Simulation summary

1. aqueous-phase silicon–nitrogen bond hydrolysis assisted by H3PO4 in silicon nitride modeled as the Si(NH2)2F-NH2 cluster, 3 extra explicit H2O, [etchant] = 1 M, associative pathway: PBE0-D3(BJ)/SMD//B3LYP-D4 (remark: this method missed its lab check; ωB97M-V's Si-N barriers are far below those from measured etch rates) Gibbs energy of activation at 25 °C taken as the largest increase from the reactants or any preceding minimum on or off the reaction path 96.7 kJ/mol, log10 of the Eyring rate constant per bond (s⁻¹) at 25 °C and 1 M etchant -4.2
2. the aqueous cleavage of the Sc-O bond of Sc(OH)F(H2O)-OSc(OH)2(H2O) (a cluster model of Sc2O3) by HF, 3 further explicit waters, etchant at 1 mol/L, a path on which the metal first binds the new group: r²SCAN-D4/SMD//B3LYP-D4 (remark: this method missed its lab check; the metal has fewer neighbors than in many solids, so may react far more easily than its film; the metal may hold too few waters; ωB97M-V's barriers on metals are below measured ones; forms with a further bridge, which can be much lower, were left out) ΔG‡(25 °C, largest rise from reactants or any earlier minimum) 41.0 kJ/mol, log10 of the Eyring rate constant per bond (s⁻¹) at 25 °C and 1 M etchant 5.6
3. wet-chemical scission of the titanium silicate model compound Si(OH)3–OTi(OH)3 at its Si–O linkage by F⁻ in aqueous medium, 3 extra explicit H2O, [etchant] = 1 M, associative pathway: ωB97M-V/SMD//B3LYP-D4 (remark: this method missed its lab check; the metal has fewer neighbors than in many solids, so may react far more easily than its film; the metal may hold too few waters; forms with a further bridge, which can be much lower, were left out) ΔG‡(25 °C, largest rise from reactants or any earlier minimum) 41.0 kJ/mol, log10 of the Eyring rate constant per bond (s⁻¹) at 25 °C and 1 M etchant 5.6
4. the aqueous cleavage of the Si-H bond of Si(OH)F2-H by water, 3 further explicit waters, in pure water, an alternative to the lowest path found, associative path: PBE0-D3(BJ)/SMD//B3LYP-D4 (remark: this method missed its lab check) ΔG‡(25 °C, largest rise from reactants or any earlier minimum) 69.5 kJ/mol
5. hydrolytic Si–N scission by the acid H3O⁺(aq) in a Si(NH2)F2-NHSiH3 cluster representing silicon nitride, 3 additional explicit H₂O, etchant at 1 mol L⁻¹, alternative pathway (associative) rather than the lowest found: LC-ωPBE-D3(BJ)/SMD//B3LYP-D4 (remark: this method missed its lab check; ωB97M-V's Si-N barriers are far below those from measured etch rates) ΔG‡(25 °C, largest rise from reactants or any earlier minimum) 47.4 kJ/mol
6. aqueous cleavage of the Al-O bond of [Al(OH)3-OSi(OH)3]⁻ (a cluster model of a silicate of Al) by H2O2 (keeping its O-O bond), microsolvated by 3 extra waters, 1 mol/L etchant, metal binds the entering ligand first: LC-ωPBE-D3(BJ)/SMD//B3LYP-D4 (remark: this method missed its lab check; the metal has fewer neighbors than in many solids, so may react far more easily than its film; the metal may hold too few waters; ωB97M-V's barriers on metals are below measured ones; forms with a further bridge, which can be much lower, were left out) ΔG‡(25 °C, largest rise from reactants or any earlier minimum) 72.2 kJ/mol, log10 of the Eyring rate constant per bond (s⁻¹) at 25 °C and 1 M etchant 0.2
7. aqueous cleavage of the Si-O bond of Si(OSi(OH)3)2(OH)-OSi(OH)3 (a cluster model of SiO2) by acid hydrolysis with H3O⁺, extra explicit waters: 3, etchant: 1 M, mechanism: direct (no adduct), path: alternative to the lowest found: LC-ωPBE-D3(BJ)/SMD//B3LYP-D4 (remark: this method missed its lab check; probably too high, as the hydronium must stay beside the bond) ΔG‡(25 °C, largest rise from reactants or any earlier minimum) 101.5 kJ/mol
8. aqueous cleavage of the Si-F bond of Si(OSiH3)3-F (a cluster model of fluorinated SiO2) by acid hydrolysis with H3O⁺, 3 extra explicit H2O, [etchant] = 1 M, associative pathway: LC-ωPBE-D3(BJ)/SMD//B3LYP-D4 (remark: this method missed its lab check; probably too high, as the hydronium must stay beside the bond) ΔG‡(25 °C, largest rise from reactants or any earlier minimum) 107.2 kJ/mol, log10 of the Eyring rate constant per bond (s⁻¹) at 25 °C and 1 M etchant -6.0
9. Si–O bond cleavage at SiF2-O in the SiF2O(SiH2O) ring (a cluster model of strained SiO2) by HF in aqueous solution, second alternative to the lowest reaction path found, via an associative mechanism, 3 extra explicit waters, c(etchant) = 1 mol/L: r²SCAN-D4/SMD//B3LYP-D4 (remark: this method missed its lab check; rough, as a constrained structure stands in for a saddle) ΔG‡(25 °C, largest rise from reactants or any earlier minimum) 39.3 kJ/mol
10. aqueous-phase silicon–nitrogen bond hydrolysis assisted by H3PO4 in silicon nitride modeled as the Si(NH2)3-N(SiH3)2 cluster, 3 additional explicit H₂O, etchant at 1 mol L⁻¹, alternative pathway (associative) rather than the lowest found: ωB97M-V/C-PCM//B3LYP-D4 (remark: this method missed its lab check; ωB97M-V's Si-N barriers are far below those from measured etch rates) ΔG‡(25 °C, largest rise from reactants or any earlier minimum) 101.2 kJ/mol
11. aqueous cleavage of the Si-Si bond of Si(SiH3)(CH3)(OH)-SiH3 (a cluster model of silicon with carbon) by HF, extra explicit waters: 3, etchant: 1 M, mechanism: direct (no adduct), path: alternative to the lowest found: PBE0-D3(BJ)/SMD//B3LYP-D4 (remark: this method missed its lab check) ΔG‡(25 °C, largest rise from reactants or any earlier minimum) 95.4 kJ/mol
12. the aqueous cleavage of the Si-O bond of Si(OH)2(O⁻)-OSiH3 (a cluster model of SiO2 in an alkali) by HF, 3 further explicit waters, etchant at 1 mol/L, associative path: ωB97M-V/SMD//B3LYP-D4 (remark: this method missed its lab check) ΔG‡(25 °C, largest rise from reactants or any earlier minimum) 43.7 kJ/mol, log10 of the Eyring rate constant per bond (s⁻¹) at 25 °C and 1 M etchant 5.1
13. aqueous oxidation of the Si-C bond of Si(OH)3-CH3 (a cluster model of a low-k organosilicate) by H2O2 with F⁻, stepwise oxidation by 1 molar preassociated etchant with 3 added explicit waters: r²SCAN-D4/SMD//B3LYP-D4 (remark: this method missed its lab check) ΔG‡(25 °C, largest rise from reactants or any earlier minimum) 105.7 kJ/mol, log10 of the Eyring rate constant per bond (s⁻¹) at 25 °C and 1 M preassociated etchant -5.7
14. breaking of the Si-O bond in a cluster model of SiO2, Si(OSiH3)F2-OSiH3, on reaction with HF in the aqueous phase, 2 extra explicit H2O, [etchant] = 1 M, associative pathway: ωB97M-V/SMD//B3LYP-D4 (remark: this method missed its lab check; rough, as its top isn't a saddle) ΔG‡(25 °C, largest rise from reactants or any earlier minimum) 42.7 kJ/mol, log10 of the Eyring rate constant per bond (s⁻¹) at 25 °C and 1 M etchant 5.3, dilute-limit log k at 25 °C (k = second-order Eyring rate constant per bond in M⁻¹ s⁻¹) 5.3
15. reaction of the HF2⁻ anion with Si(OH)F2–OSiH3 (model compound for SiO2) that cleaves the Si–O linkage in water, 6 extra explicit H2O, [etchant] = 1 M, associative pathway: LC-ωPBE-D3(BJ)/SMD//B3LYP-D4 (remark: this method missed its lab check) Gibbs energy of activation at 25 °C taken as the largest increase from the reactants or any preceding minimum on or off the reaction path 34.6 kJ/mol, log10 of the Eyring rate constant per bond (s⁻¹) at 25 °C and 1 M etchant 6.7
16. breaking of the Ge-Si bond in a cluster model of SiGe, Ge(SiH3)F2-SiH3, on reaction with HF in the aqueous phase, 3 additional explicit water molecules, 1 M etchant, direct pathway without adduct formation: LC-ωPBE-D3(BJ)/SMD//B3LYP-D4 (remark: this method missed its lab check; ωB97M-V's barriers for Ge and SiGe are far above those from measured etch rates) ΔG‡(25 °C, largest rise from reactants or any earlier minimum) 173.2 kJ/mol, log10 of the Eyring rate constant per bond (s⁻¹) at 25 °C and 1 M etchant -17.5
17. the aqueous cleavage of the V-O bond of VO(OH)2-OVO(OH)2 (a cluster model of V2O5) by HF2⁻, 3 further explicit waters, etchant at 1 mol/L, an alternative to the lowest path found, a path on which the metal first binds the new group: ωB97M-V/SMD//B3LYP-D4 (remark: this method missed its lab check; the metal has fewer neighbors than in many solids, so may react far more easily than its film; the metal may hold too few waters; ωB97M-V's barriers on metals are below measured ones; forms with a further bridge, which can be much lower, were left out) ΔG‡(25 °C, largest rise from reactants or any earlier minimum) 42.6 kJ/mol
18. Si-N bond breaking in silicon nitride (modeled by the cluster Si(NHSiH3)2(OH)-NHSiH3) by H2O with assistance from F⁻ in aqueous solution, 3 extra explicit H2O, [etchant] = 1 M, associative pathway: ωB97M-V/SMD//B3LYP-D4 (remark: this method missed its lab check; ωB97M-V's Si-N barriers are far below those from measured etch rates) ΔG‡(25 °C, largest rise from reactants or any earlier minimum) 90.1 kJ/mol, log10 of the Eyring rate constant per bond (s⁻¹) at 25 °C and 1 M etchant -3.0, dilute-limit log k at 25 °C (k = second-order Eyring rate constant per bond in M⁻¹ s⁻¹) -3.0
19. reaction of the HF2⁻ anion with GeF3–SnH3 (model compound for GeSn) that cleaves the Ge–Sn linkage in water, 3 extra explicit H2O, [etchant] = 1 M, associative pathway: r²SCAN-D4/SMD//B3LYP-D4 (remark: this method missed its lab check; B3LYP-D4 and ωB97M-V disagree, so the saddle may be misplaced) ΔG‡(25 °C, largest rise from reactants or any earlier minimum) 92.7 kJ/mol, log10 of the Eyring rate constant per bond (s⁻¹) at 25 °C and 1 M etchant -3.4
20. aqueous oxidation of the Si-H bond of Si(OSiH3)(SiH3)2-H (a cluster model of silicon's native oxide) by peracetic acid, extra explicit H2O: 3, etchant: 1 mol/L, reaction type: multistep oxidation: ωB97M-V/C-PCM//B3LYP-D4 (remark: this method missed its lab check) ΔG‡(25 °C, largest rise from reactants or any earlier minimum) 118.5 kJ/mol, log10 of the Eyring rate constant per bond (s⁻¹) at 25 °C and 1 M etchant -8.0
21. the aqueous cleavage of the Si-C bond of Si(OH)3-C2H5 (a cluster model of a low-k film, as made or after a plasma) by F⁻, 3 further explicit waters, etchant at 1 mol/L, associative path: LC-ωPBE-D3(BJ)/SMD//B3LYP-D4 (remark: this method missed its lab check) ΔG‡(25 °C, largest rise from reactants or any earlier minimum) 184.8 kJ/mol, log10 of the Eyring rate constant per bond (s⁻¹) at 25 °C and 1 M etchant -19.6
22. aqueous Si(OSiH3)(OH)2–F + H2O reaction (Si–F cleavage assisted by HF, cluster model of fluorinated SiO2), 3 extra explicit H2O, [etchant] = 1 M, associative pathway: ωB97M-V/C-PCM//B3LYP-D4 (remark: this method missed its lab check) ΔG‡(25 °C, largest rise from reactants or any earlier minimum) 87.3 kJ/mol, log10 of the Eyring rate constant per bond (s⁻¹) at 25 °C and 1 M etchant -2.5
23. the aqueous cleavage of the Si-N bond of SiH3-NHSiH3 (a cluster model of hydrogen-rich nitride or polysilazane) by F⁻, 3 further explicit waters, etchant at 1 mol/L, associative path: LC-ωPBE-D3(BJ)/SMD//B3LYP-D4 (remark: this method missed its lab check; rough, as its top isn't a saddle; ωB97M-V's Si-N barriers are far below those from measured etch rates) ΔG‡(25 °C, largest rise from reactants or any earlier minimum) 81.5 kJ/mol, log10 of the Eyring rate constant per bond (s⁻¹) at 25 °C and 1 M etchant -1.5
24. the aqueous cleavage of the Sn-O bond of Sn(OH)3-OZn(OH)(H2O)2 (a cluster model of an oxide of In, Ga, Zn or Sn, such as IGZO or ITO) by HF with H3O⁺, 3 further explicit waters, etchant at 1 mol/L, its parts already together, a path on which the metal first binds the new group: ωB97M-V/C-PCM//B3LYP-D4 (remark: this method missed its lab check; the metal has fewer neighbors than in many solids, so may react far more easily than its film; the metal may hold too few waters; ωB97M-V's barriers on metals are below measured ones; forms with a further bridge, which can be much lower, were left out) ΔG‡(25 °C, largest rise from reactants or any earlier minimum) 46.2 kJ/mol, log10 of the Eyring rate constant per bond (s⁻¹) at 25 °C and 1 M preassociated etchant 4.7
25. reaction in which HF2⁻ cleaves the Ti–N bond of Ti(OH)3-NHTi(OH)3, a model fragment of an oxidised titanium nitride surface, in an aqueous medium, microsolvated by 3 extra waters, 1 mol/L etchant, metal binds the entering ligand first: PBE0-D3(BJ)/SMD//B3LYP-D4 (remark: this method missed its lab check; the metal has fewer neighbors than in many solids, so may react far more easily than its film; the metal may hold too few waters; ωB97M-V's barriers on metals are below measured ones; forms with a further bridge, which can be much lower, were left out) ΔG‡(25 °C, largest rise from reactants or any earlier minimum) 32.0 kJ/mol, log10 of the Eyring rate constant per bond (s⁻¹) at 25 °C and 1 M etchant 7.2
26. aqueous-phase germanium–oxygen bond cleavage by H3PO4 in germanium modeled as the GeH(GeH3)2–OH cluster, 3 extra explicit H2O, [etchant] = 1 M, associative pathway: ωB97M-V/C-PCM//B3LYP-D4 (remark: this method missed its lab check; rough, as its top isn't a saddle) ΔG‡(25 °C, largest rise from reactants or any earlier minimum) 65.4 kJ/mol, log10 of the Eyring rate constant per bond (s⁻¹) at 25 °C and 1 M etchant 1.3
27. bond-cleaving attack of HF, accompanied by AcOH, on the Si–N bond of the Si3N4 cluster model Si(NH2)3-N(SiH3)2 in water, associative route in 1 M pre-associated etchant with 3 extra explicit solvent waters, an alternative to the lowest-lying route located: ωB97M-V/SMD//B3LYP-D4 (remark: this method missed its lab check; ωB97M-V's Si-N barriers are far below those from measured etch rates) ΔG‡(25 °C, largest rise from reactants or any earlier minimum) 93.3 kJ/mol
28. the aqueous cleavage of the B-F bond of [B(OH)2F-F]⁻ by OH⁻, 3 further explicit waters, etchant at 1 mol/L, dissociative path: ωB97M-V/SMD//B3LYP-D4 (remark: this method missed its lab check; continuum solvation is poor at so high a charge) ΔG‡(25 °C, largest rise from reactants or any earlier minimum) 77.0 kJ/mol, log10 of the Eyring rate constant per bond (s⁻¹) at 25 °C and 1 M etchant -0.7, dilute-limit log k at 25 °C (k = second-order Eyring rate constant per bond in M⁻¹ s⁻¹) -0.7
29. aqueous cleavage of the P-O bond of [P(O)(OH)2-OP(O)2(OH)]⁻ by water, direct mechanism in pure water, no adduct, 3 extra explicit H2O: r²SCAN-D4/SMD//B3LYP-D4 (remark: this method missed its lab check) ΔG‡(25 °C, largest rise from reactants or any earlier minimum) 114.7 kJ/mol, log10 of the pseudo-first-order Eyring rate constant per bond in s⁻¹ at 25 °C in pure water -7.3
30. the aqueous cleavage of the Si-O bond of Si(OH)2(O⁻)-OSiH3 (a cluster model of SiO2 in an alkali) by water (helped by H3PO4), 3 further explicit waters, etchant at 1 mol/L, an alternative to the lowest path found, associative path: PBE0-D3(BJ)/SMD//B3LYP-D4 (remark: this method missed its lab check) ΔG‡(25 °C, largest rise from reactants or any earlier minimum) 68.5 kJ/mol
31. breaking of the W-O bond in a cluster model of WO3, WO2(OH)-OWO2OH, on reaction with H3PO4 in the aqueous phase, microsolvated by 3 extra waters, 1 mol/L etchant, metal binds the entering ligand first: r²SCAN-D4/SMD//B3LYP-D4 (remark: this method missed its lab check; rough, as its top isn't a saddle; the metal has fewer neighbors than in many solids, so may react far more easily than its film; the metal may hold too few waters; ωB97M-V's barriers on metals are below measured ones; forms with a further bridge, which can be much lower, were left out) ΔG‡(25 °C, largest rise from reactants or any earlier minimum) 34.4 kJ/mol, log10 of the Eyring rate constant per bond (s⁻¹) at 25 °C and 1 M etchant 6.8
32. the aqueous oxidation of the Ge-Ge bond of GeH2(GeH3)-GeH3 (a cluster model of germanium) by ClO⁻, 3 further explicit waters, etchant at 1 mol/L, one-step oxidation: PBE0-D3(BJ)/SMD//B3LYP-D4 (remark: this method missed its lab check; ωB97M-V's barriers for Ge and SiGe are far above those from measured etch rates) ΔG‡(25 °C, largest rise from reactants or any earlier minimum) 113.7 kJ/mol, log10 of the Eyring rate constant per bond (s⁻¹) at 25 °C and 1 M etchant -7.1